{"compound": "a-InGaZnO4 (cooling rate 3 K/ps)", "system": "O atom (bonded to 3 In and 1 Zn at 1.96 to 2.50 Å), melt-quench model no. 6, without defects", "method": "LAK on r2SCAN geometries", "remark": "such values missed their lab check; a learned potential made the glass", "quadrupole coupling C_Q of ¹⁷O [MHz]": -2.41}
{"compound": "reaction Ti(N(CH3)2)3(Cp)* → Ti(N(CH3)2)3* + (Cp)* on Si-terminated C54-TiSi2(111) precovered with 17.6 Ti per nm²", "system": "supercell area of 1.82 nm²", "method": "rev-vdW-DF2", "remark": "the program warned about an electronic state", "Ti-C distance in the transition state (breaking bond) [Å]": 2.68, "magnitude of the transition state's imaginary frequency (rigid slab) [cm-1]": 45, "net Bader charge on the adsorbate in the transition state [e]": -2.29, "zero-point correction to the forward barrier [eV]": 0.00}
{"compound": "clean (100)-oriented TiN surface", "system": "C atom (in C4H12HfN2; bonded to 3 H and N; C-N 1.46 Å; one of 3 alike) of the adsorbed product of the step Hf(NMe2)3* → Hf(NMe2)2* + NMe2* (earlier: Hf(NMe2)4 dissociates at its bond to NMe2), coverage = 0.86/nm2", "method": "r2SCAN on r2SCAN+rVV10 geometries", "remark": "the program warned about the relaxation's electronic state; the product may have lower forms", "Bader charge of C (ground state) [e]": 0.35, "Bader charge of C (with the core hole, counting its charge) [e]": -0.83, "adsorbate's gain of Bader electrons with the core hole (which overstates the charge transfer)": 0.65, "range of the initial-state C 1s shifts over the like atoms (highest less lowest) [eV]": 0.14}
{"compound": "Si dangling bond backed by Si_2O, with added NH2, in the interface region of HfO2 on a Si(001) substrate", "system": "d = 0.6 Å into Si, interface 2: lower Si(001)/HfO2", "method": "HSE06", "remark": "one site in one model; the site was built around H, so may be tight; a lower structure may be missing; the passivant also bonds to other atoms; its depth differs with its charge; not checked against measurements", "binding energy (positive if bound) relative to a free NH2 radical (charge 0 before and after) [eV]": 4.19, "binding energy (positive if bound) relative to a free NH2 radical (Fermi level at the VBM of Si) [eV]": 3.87, "binding energy (positive if bound) relative to a free NH2 radical (Fermi level at mid-gap of Si) [eV]": 4.19, "binding energy (positive if bound) relative to a free NH2 radical (Fermi level at the CBM of Si) [eV]": 4.07}
{"compound": "amorphous multicomponent oxide with In, Ga and Zn cations in a mole ratio of 1:4:1", "system": "O atom (bonded to 2 In and 1 Ga at 1.81 to 2.22 Å), melt-quench model no. 3, without defects", "method": "LAK on r2SCAN geometries", "remark": "such values missed their lab check; a learned potential made the glass", "quadrupole coupling C_Q of ¹⁷O [MHz]": 4.06}
{"compound": "Rh(Me-amd)(CO)2* → Rh(CH3NC(CH3)NCH2)(CO)2* + H* on Rh(111) with 10.2 O nm⁻² preadsorbed", "system": "1.57 nm² cell, Me-amd: N,N'-dimethylacetamidinate", "method": "harmonic transition-state theory on r2SCAN+rVV10//rev-vdW-DF2", "remark": "the same calculation in rev-vdW-DF2 missed its lab check on clean surfaces' barriers; any barrier to entering the layer is left out; the slab's lower magnetic state isn't used; may be too fast, as any rise to the separated fragments isn't counted", "log10 of the reaction probability per collision from the gas (300 °C, if the layer doesn't block it)": 0.0}
{"compound": "amorphous multicomponent oxide with In, Ga and Zn cations in a mole ratio of 3:2:1", "system": "Zn atom (with a share of the trapped electrons; neighbours O at 1.94, 2.04 and 2.21 Å; nearest metal Ga at 2.51 Å; 1.56 Å from the defect) at an O vacancy (charge 0; the missing O was bonded to 1 Ga and 3 Zn; nearest metals Zn at 1.6 Å, Ga at 1.7 Å, Zn at 2.3 Å, Zn at 2.5 Å and In at 3.2 Å)", "method": "r2SCAN ΔSCF", "remark": "not checked against measurements; a learned potential made the glass", "core-level Zn 2p binding-energy shift (relative to its element's mean in the defect-free film) [eV]": -0.16}
{"compound": "gaseous NbCp(CO)4", "system": "10 Pa in 100 Pa of N2", "method": "unimolecular rate theory on PBE0-D3(BJ)", "remark": "the same calculation in ωB97M-V missed its lab check on main-group rates; the fastest channel needs a change of spin, so may be far slower; a ground state's spin is unsure", "log10 of an upper bound on the total one-step unimolecular decomposition rate in s⁻¹ (100 °C)": -9.1, "log10 of an upper bound on the total one-step unimolecular decomposition rate in s⁻¹ (200 °C)": -3.1, "log10 of an upper bound on the total one-step unimolecular decomposition rate in s⁻¹ (300 °C)": 0.7, "log10 of an upper bound on the total one-step unimolecular decomposition rate in s⁻¹ (400 °C)": 3.5, "temperature at which an upper bound on the total one-step unimolecular decomposition rate reaches 0.01 s⁻¹ [°C]": 225}
{"compound": "amorphous multicomponent oxide with In, Ga and Zn cations in a mole ratio of 2:1:1", "system": "In atom (bonded to 5 O; 2.69 Å from the defect) at interstitial H (charge -1; as H on metal; nearest metals In at 1.8 Å, In at 2.7 Å, Zn at 2.8 Å, Zn at 2.9 Å and Zn at 3.5 Å)", "method": "LAK on r2SCAN geometries", "remark": "such values missed their lab check, which had only other elements; a learned potential made the glass; usually not the lowest form at this charge", "quadrupole coupling C_Q of ¹¹⁵In [MHz]": -315}
{"compound": "β-Si3N4(0001) with 6.0 F and 6.0 NH per nm²", "system": "recoil ejection of H from the surface, kick 25° from the outward normal at a random open azimuth to the H atom, which has 1 H-N bond to the surface and lies 0.45 Å below the highest atom, 1.50 nm² cell at 0 K, one trajectory after a recoil of 5.845 eV", "method": "r2SCAN molecular dynamics", "magnetic moment within the H's atomic spheres (at 2.02 fs) [μB]": 0.00, "magnetic moment within the H's atomic spheres (at 5.49 fs) [μB]": 0.24, "magnetic moment within the H's atomic spheres (at 42.12 fs) [μB]": 0.38, "magnetic moment within the H's atomic spheres (at 49.06 fs) [μB]": 0.38, "magnetic moment within the H's atomic spheres (at 54.45 fs) [μB]": 0.38, "magnetic moment within the H's atomic spheres (at 60.73 fs) [μB]": 0.38}
{"compound": "bare Ir(111)", "system": "ordered monolayer of the thiol C7H8S (R-SH → RS* + ½ H2, R = benzyl)", "method": "r2SCAN+rVV10 on rev-vdW-DF2 geometries", "remark": "not checked against measurements; a thicker slab probably binds a little more strongly; a small difference, which magnifies errors", "reaction energy per added molecule (on going from 3.93 to 4.49 per nm², negative if favourable) [eV]": -1.2, "reaction energy per added molecule (on going from 4.49 to 5.24 per nm², negative if favourable) [eV]": -1.9}
{"compound": "AlCl(ads) on (Al,Co)-terminated CoAl(110) with P preadsorbed at 5.5 nm⁻²", "system": "supercell area of 0.91 nm²", "method": "RPBE//rev-vdW-DF2", "remark": "the same calculation in rev-vdW-DF2 missed its lab check on clean surfaces", "adsorption energy (negative if bound) [eV]": -2.41, "change in adsorption energy from the clean surface (positive if weaker) [eV]": 0.22}
{"compound": "c-BN", "system": "vanadium-on-boron substitution, charge 0, spin 1, about Td symmetry, nucleus: V with 4 N at 1.83 Å, part of the defect and with the most spin", "method": "HSE06", "net spin on the atom (in its Voronoi cell) [electrons]": 1.794, "net s spin on the atom (in its PAW sphere) [electrons]": 0.014, "net p spin on the atom (in its PAW sphere) [electrons]": 0.007, "net d spin on the atom (in its PAW sphere) [electrons]": 1.815}
{"compound": "α-cristobalite SiO2(101) with 4.9 Q3 silanols (single Si-OH) per nm²", "system": "reaction O-Sb(OEt)2* → O-Sb(OH)(OEt)* + CH2=CH2 (alkene elimination; following O-H* + Sb(OEt)3 → O-Sb(OEt)2* + EtOH; the grafted Sb is bonded to one O of the surface), 1.63 nm² supercell", "method": "transition-state theory on rev-vdW-DF2//r2SCAN+rVV10", "remark": "not checked against measurements", "log10 of the rate constant of crossing the barrier in s⁻¹ (100 °C)": -12.2, "log10 of the rate constant of crossing the barrier in s⁻¹ (200 °C)": -6.9, "log10 of the rate constant of crossing the barrier in s⁻¹ (300 °C)": -3.4, "log10 of the rate constant of crossing the barrier in s⁻¹ (400 °C)": -0.9}
{"compound": "[Ga(H2O)6]^3+ + C7H4O3^2- = [Ga(C7H4O3)(H2O)4]^+ + 2 H2O (aqueous)", "system": "ligand, in any protonation state: salicylate", "method": "r2SCAN-D4/SMD//B3LYP-D4 with no outer waters", "remark": "the same calculation in ωB97M-V/SMD missed its lab check; the method's mean absolute error on like measurements is 10.1 log units", "log10 of the binding constant at 25 °C": 34.5}
{"compound": "non-crystalline Ga-Zn oxide of metal composition Ga:Zn = 1:2", "system": "O atom (bonded to 1 Ga and 2 Zn; 3.60 Å from the defect) at an O vacancy holding one H (charge +1; as H on metal; the missing O was bonded to 1 Ga and 3 Zn; nearest metals Ga at 1.9 Å, Zn at 2.0 Å, Zn at 2.5 Å, Zn at 2.6 Å and Zn at 3.5 Å)", "method": "r2SCAN", "remark": "such values missed their lab check; a learned potential made the glass", "quadrupole coupling C_Q of ¹⁷O [MHz]": 4.55, "field-gradient asymmetry η": 0.86}
{"compound": "beta-Ga2O3", "system": "indium-on-gallium substitution paired with a beryllium-on-gallium substitution, charge +1, spin 1, on the Ga site with 4 O at a mean 1.84 Å and the Ga site with 6 O at a mean 2.00 Å, about C1 symmetry, nucleus: Ga with 6 O at 1.91 to 2.11 Å, 4.19 Å from the atom with the most spin", "method": "HSE06", "remark": "the isotropic part lacks core polarization", "principal ⁶⁹Ga hyperfine value (smallest in size) [MHz]": -16.2, "principal ⁶⁹Ga hyperfine value (middle in size) [MHz]": -16.4, "principal ⁶⁹Ga hyperfine value (largest in size) [MHz]": -16.8}
{"compound": "reaction Ru(EtCp)(dmpd)(g) + 9 CH3OH(g) → Ru(s) + 9 CO(g) + 14 CH4(g)", "system": "dmpd: 2,4-dimethylpentadienyl", "method": "optB88-vdW//rev-vdW-DF2", "remark": "this method missed its lab check, putting depositions too far uphill", "electronic reaction energy [eV]": -0.75, "reaction free energy with each gas at 1 bar (200 °C) [eV]": -10.84, "reaction free energy with each gas at 1 bar (300 °C) [eV]": -12.65, "reaction free energy with each gas at 1 bar (400 °C) [eV]": -14.43}
{"compound": "a single S adatom on monolayer 1T-HfS2", "method": "rev-vdW-DF2", "remark": "the same calculation in r2SCAN+rVV10 missed its lab check on barriers", "hopping diffusion barrier in the easiest direction [eV]": 0.549}
{"compound": "wurtzite GaN", "system": "zinc-on-gallium substitution paired with a manganese-on-gallium substitution, charge +1, spin 1, about Cs symmetry, nucleus: Ga with 4 N at 1.92 to 2.03 Å, 3.2 Å from the atom with the most spin, mean of 2 alike", "method": "HSE06", "quadrupole coupling eQVzz/h of ⁶⁹Ga [MHz]": 25.9, "field-gradient asymmetry η": 0.17, "net spin on the atom (in its Voronoi cell) [electrons]": 0.008, "net s spin on the atom (in its PAW sphere) [electrons]": 0.003, "net p spin on the atom (in its PAW sphere) [electrons]": 0.006}
{"compound": "Si22C22O33H66 model of organosilicate glass (SiCOH) with a methyl-to-silicon ratio of 1", "system": "one Cl2 molecule, at the bottleneck of one simulation cell, centered 1.33 Å from the nearest atom of the unperturbed glass, shortest guest–host contact Cl···H 2.53 Å", "method": "rev-vdW-DF2 on r2SCAN+rVV10 geometries", "remark": "not checked against measurements; the glass is a bond-switching model; for the intact gas, which may also react with the glass; a lower path may be missing", "barrier to permeation (highest point of the easiest path through the glass, relative to the free gas) [eV]": 0.61, "barrier to diffusion (highest point of the easiest path through the glass, relative to the lowest site) [eV]": 0.93}
{"compound": "isolated Cu adatom on monolayer WS2 under 1.5% biaxial tensile strain", "method": "transition-state theory on rev-vdW-DF2 with r2SCAN+rVV10's prefactor", "remark": "the same calculation in r2SCAN+rVV10 missed its lab check on barriers; only a scale, as the barrier is under 3 kT", "rate per path of hopping in the easiest direction (400 °C) [s⁻¹]": 2.4e+11}
{"compound": "gaseous BiH3", "system": "name: bismuth trihydride", "method": "binary-encounter-Bethe (BEB) theory on G0W0 levels//ωB97X-D3(BJ)", "remark": "not checked against measurements", "electron energy at the peak of the ionization cross section [eV]": 52}
{"compound": "magnesium oxide MgO", "space_group": "No. 225", "system": "oxygen vacancy paired with a gallium-on-magnesium substitution, charge state 0, S = 1/2, approximately C_4v symmetry", "method": "DD-PBE0 on HSE06 geometries", "net spin on all the Ga atoms [electrons]": 0.24, "net spin on all the Mg atoms [electrons]": 0.42, "net spin on all the O atoms [electrons]": 0.34}
{"compound": "Cu substituting for Mo at the (114)[1-10] symmetric tilt grain boundary in C11b MoSi2", "system": "substituting for Mo 0.5 Å from the boundary plane, one solute atom per 0.81 nm²", "method": "r2SCAN", "remark": "not checked against measurements", "segregation energy from a substitutional site in bulk MoSi2 (negative if bound) [eV]": -1.06}
{"compound": "non-crystalline In-Ga oxide of metal composition In:Ga = 3:1", "system": "O atom (of a hydroxyl; neighbours In at 2.18 Å (which has 6 O), In at 2.20 Å (5 O), In at 2.33 Å (6 O); H at 0.971 Å; 0.97 Å from the defect) at interstitial H (charge +1; as a hydroxyl; nearest metals In at 2.7 Å, In at 2.7 Å, In at 2.8 Å, Ga at 3.1 Å and In at 3.5 Å)", "method": "r2SCAN with a full core hole", "remark": "such values missed their lab check; a learned potential made the glass", "shift of the onset of the O K-edge absorption (relative to the same atom without the defect) [eV]": 2.40, "shift of the centroid of the O K-edge absorption (relative to the same atom without the defect) [eV]": 0.86}
{"compound": "reaction Mo((CH3)3CNH)((CH3)3CN)(NH)* → Mo((CH3)3CNH)((CH3)3CN)N* + H* on Mo/N-terminated β-Mo2N(001)", "method": "r2SCAN+rVV10//rev-vdW-DF2", "remark": "the same calculation in rev-vdW-DF2 missed its lab check", "activation barrier from the adsorbed reactant [eV]": 0.90}
{"compound": "bare Ni(111) substrate", "system": "ordered monolayer of the phosphonic acid C11H25O4P (R-PO(OH)2 → RPO3H* + ½ H2, R = 11-hydroxyundecyl), surface density 4.81 molecules per nm², 1 in each cell", "method": "r2SCAN+rVV10 on rev-vdW-DF2 geometries", "remark": "not checked against measurements; uncertain by about 0.2 μB", "change in the ferromagnetic slab's spin moment on coating [μB per molecule]": 0.1}
{"compound": "bixbyite In2O3", "space_group": "No. 206", "system": "calcium-on-indium substitution, 1 × 10²⁰ cm⁻³ defects in the +1 charge state on C2 indium sites, excluding phonon scattering by free carriers", "method": "r2SCAN + T-matrix and Boltzmann transport", "remark": "this method missed its lab check on dopants that give free carriers; the defect's scattering is probably a little low", "lattice thermal conductivity at 300 K (with only the defect's force-constant change) [W/(m K)]": 10.9}
{"compound": "thermal ALD process for WSi2 with WO2Cl2 as the first precursor and SiH2I2 as the second reactant on Si-terminated tetragonal WSi2(112)", "system": "doses: 10 Pa for 2 s then 100 Pa for 10 s, with 5 s purges", "method": "a mean-field microkinetic model on optB88-vdW//rev-vdW-DF2 (worse than guessing on published processes)", "remark": "this model missed its lab check; some by-products' volatility is assumed; saturation is unsure, as dense layers rebuild the surface; no growth of WSi2, with solid SiO2 favoured; that may be false, as this functional puts deposition too far uphill", "net Si growth per cycle (100 °C) [atoms/nm²]": 0.00, "net W growth per cycle (100 °C) [atoms/nm²]": 0.00}
{"compound": "clean Si-Co-Si trilayer-terminated CoSi2(111)", "system": "C atom (bonded to 3 H and Si; one of 3 alike) of intact adsorbed SiMe3(NMe2), coverage = 0.91/nm2", "method": "PBEsol ΔSCF on r2SCAN+rVV10 geometries", "remark": "not checked against measurements; the hole is probably overscreened in this small cell", "core-level C 1s binding-energy shift (relative to C bonded to 3 H and Si in gaseous SiMe3(NMe2), after adding the adsorbate-free surface's work function) [eV]": -0.14}
{"compound": "a free-standing (101) film of 6 cation layers cut from tetragonal (P42/nmc) HfO2", "system": "indexed on a 3.6 × 3.6 × 5.2 Å cell, with 2 H2O taken up on each face, doped with 1 Si for Hf per 45 Å² cell, dopants in the second cation layer at the face with the lower vacuum level before doping", "method": "LDA on r2SCAN+rVV10 geometries", "remark": "the same calculation in r2SCAN+rVV10 missed its lab check", "segregation energy from the film's middle (negative if favorable) [eV per Si]": -0.175}